DFT results

With HSE06 on r2SCAN geometries, we obtain for a Ga atom (bonded to 6 O; to 5 O without the defect; 2.44 Å from the defect) at interstitial H (charge +1; as a hydroxyl; nearest metals Ga at 2.3 Å, Ga at 2.4 Å, Ga at 2.6 Å, Zn at 2.7 Å and In at 2.7 Å) in amorphous 2:2:1 indium-gallium-zinc oxide (remark: such values missed their lab check; a learned potential made the glass) a C_Q(⁷¹Ga) of -9.1 MHz. Calculations on a Ga atom (bonded to 5 O; to 4 O without the defect; 2.53 Å from the defect) (the higher in coupling of 2 such) at interstitial H (charge -1; as a hydroxyl; nearest metals Ga at 2.5 Å, Ga at 2.5 Å, Ga at 2.8 Å, Ga at 2.9 Å and In at 3.0 Å) in amorphous InGaZnO4 with LAK on r2SCAN geometries (remark: such values missed their lab check; a learned potential made the glass; metals trap two of the electrons, and in HSE06 such forms are almost never as stable as charge +1; includes a lasting rearrangement of the glass) yield a C_Q(⁷¹Ga) of 15.6 MHz. With LAK on r2SCAN geometries, we obtain for a Ga atom (bonded to 6 O; 3.61 Å from the defect) at an O vacancy (charge +2; the missing O was bonded to 1 In, 1 Ga and 2 Zn; nearest metals Zn at 2.4 Å, In at 2.4 Å, Zn at 2.6 Å, Ga at 2.8 Å and Ga at 3.6 Å) in amorphous 1:1:2 indium-gallium-zinc oxide (remark: such values missed their lab check; a learned potential made the glass; includes a lasting rearrangement of the glass) a C_Q(⁷¹Ga) of 14.2 MHz. With HSE06 on r2SCAN geometries, we obtain for a Ga atom (bonded to 4 O; 2.98 Å from the defect) at interstitial H (charge -1; as H on metal; nearest metals Ga at 1.5 Å, Ga at 1.8 Å, Ga at 3.0 Å, Ga at 3.1 Å and Ga at 3.2 Å) in amorphous Ga-Zn-O with Ga:Zn = 5:1 (remark: such values missed their lab check; a learned potential made the glass; usually not the lowest form at this charge) a C_Q(⁷¹Ga) of 16.0 MHz. With LAK on r2SCAN geometries, we obtain for a Ga atom (bonded to 4 O; 2.59 Å from the defect) at an O vacancy (charge +2; the missing O was bonded to 1 Ga and 2 Zn; nearest metals Zn at 2.1 Å, Ga at 2.5 Å, Zn at 2.5 Å, Ga at 2.6 Å and Ga at 3.7 Å) in amorphous Ga-Zn-O with Ga:Zn = 1:2 (remark: such values missed their lab check; a learned potential made the glass) a C_Q(⁷¹Ga) of -12.8 MHz. With HSE06 on r2SCAN geometries, we obtain for a Ga atom (with a share of the trapped electrons; neighbours O at 1.82, 1.86 and 1.90 Å; nearest metal In at 2.60 Å; 4.5 Å from the defect) at interstitial H (charge -1; as a hydroxyl; nearest metals Ga at 2.5 Å, In at 2.6 Å, In at 2.8 Å, In at 2.9 Å and In at 3.0 Å) in amorphous In-Ga-O with In:Ga = 1:1 (remark: such values missed their lab check; a learned potential made the glass; metals trap two of the electrons, and in HSE06 such forms are almost never as stable as charge +1; includes a lasting rearrangement of the glass) a C_Q(⁷¹Ga) of 12.4 MHz and an asymmetry parameter η of the electric field gradient tensor of 0.49. With r2SCAN, we obtain for a Ga atom (bonded to 5 O; 3.18 Å from the defect) at interstitial H (charge +1; as a hydroxyl; nearest metals Ga at 2.4 Å, In at 2.6 Å, In at 2.6 Å, In at 2.9 Å and Ga at 3.2 Å) in amorphous 4:1:1 indium-gallium-zinc oxide (remark: such values missed their lab check; a learned potential made the glass) a C_Q(⁷¹Ga) of -10.4 MHz and an asymmetry parameter η of the electric field gradient tensor of 0.39. Calculations on a Ga atom (bonded to 4 O; to 5 O without the defect; 3.95 Å from the defect) at an O vacancy (charge 0; the missing O was bonded to 3 Ga; nearest metals Ga at 1.7 Å, Ga at 1.9 Å, Ga at 3.1 Å, Ga at 3.2 Å and Ga at 3.7 Å) in Ga2O3 in the amorphous phase with r2SCAN (remark: such values missed their lab check; a learned potential made the glass; includes a lasting rearrangement of the glass) yield a C_Q(⁷¹Ga) of -22.3 MHz and an asymmetry parameter η of the electric field gradient tensor of 0.36. Calculations on a Ga atom (bonded to 4 O; to 6 O without the defect; 2.32 Å from the defect) at an O vacancy (charge 0; the missing O was bonded to 4 Ga; nearest metals Ga at 1.8 Å, Ga at 2.1 Å, Ga at 2.3 Å, Ga at 2.3 Å and Ga at 3.2 Å) in amorphous In-Ga oxide (In:Ga = 1:2) with r2SCAN (remark: such values missed their lab check; a learned potential made the glass) yield a C_Q(⁷¹Ga) of 27.9 MHz and an asymmetry parameter η of the electric field gradient tensor of 0.57. With r2SCAN with semicore states, we obtain for a Ga atom (bonded to 5 O at 1.83 to 2.34 Å) in amorphous 1:3:2 indium-gallium-zinc oxide (melt-quench model no. 4, without defects) (remark: such values missed their lab check; a learned potential made the glass) a C_Q(⁷¹Ga) of 23.9 MHz. Calculations on a Ga atom (bonded to 4 O; 3.81 Å from the defect) at interstitial H (charge +1; as a hydroxyl; nearest metals Zn at 2.3 Å, Zn at 2.4 Å, Zn at 2.4 Å, Zn at 2.6 Å and Zn at 2.7 Å) in amorphous In-Ga-Zn oxide (In:Ga:Zn = 1:1:4) with LAK on r2SCAN geometries (remark: such values missed their lab check; a learned potential made the glass; includes a lasting rearrangement of the glass) yield a C_Q(⁷¹Ga) of -24.7 MHz. With HSE06 on r2SCAN geometries, we obtain for a Ga atom (bonded to 4 O at 1.80 to 1.86 Å) in amorphous In-Ga-Zn oxide (In:Ga:Zn = 4:2:3) (defect-free, quenched sample 6) (remark: such values missed their lab check; a learned potential made the glass) a C_Q(⁷¹Ga) of 15.8 MHz. Calculations on a Ga atom (bonded to 4 O; 3.49 Å from the defect) at an O vacancy holding one H (charge +1; as H on metal; the missing O was bonded to 2 Ga and 2 Zn; nearest metals Ga at 1.8 Å, Ga at 2.3 Å, Zn at 2.3 Å, Zn at 2.5 Å and Zn at 3.2 Å) in amorphous 1:3:6 indium-gallium-zinc oxide with r2SCAN (remark: such values missed their lab check; a learned potential made the glass) yield a C_Q(⁷¹Ga) of -16.4 MHz and an asymmetry parameter η of the electric field gradient tensor of 0.54. With LAK on r2SCAN geometries, we obtain for a Ga atom (with a share of the trapped electrons; neighbours O at 1.88, 1.94, 1.95 and 1.99 Å; nearest metal Ga at 2.81 Å; 2.07 Å from the defect) at an O vacancy holding one H (charge -1; as H on metal; the missing O was bonded to 1 In and 3 Ga; nearest metals Ga at 1.5 Å, Ga at 2.1 Å, Ga at 2.1 Å, In at 2.3 Å and In at 3.5 Å) in amorphous In-Ga-O with In:Ga = 1:5 (remark: such values missed their lab check; a learned potential made the glass; metals trap two of the electrons, and in HSE06 such forms are almost never as stable as charge +1) a C_Q(⁷¹Ga) of 6.3 MHz and an asymmetry parameter η of the electric field gradient tensor of 0.83.